Ba2RhAs (P21/m); r²SCAN+rVV10; single-crystal elastic constant C44 3.2 GPa; single-crystal elastic constant C55 14.4 GPa; single-crystal elastic constant C66 5.6 GPa; single-crystal elastic constant C15 0.5 GPa; single-crystal elastic constant C25 -1.8 GPa; single-crystal elastic constant C35 0.6 GPa